Simulation summary

formula  space group  system  method  result  measured
Sb2Se3  P21/m  (010) surface, 6.0 Å film  SOGGA  calculated VBM–CBM gap 1.06 eV  bulk Sb2Se3 (phase not stated): band gap = 1.2 eV (direct, approximate value)
CrAg2O2 (10-10)  P-3m1  7.6 Å film  r2SCAN  surface energy per unit area 1.21 J m-2  -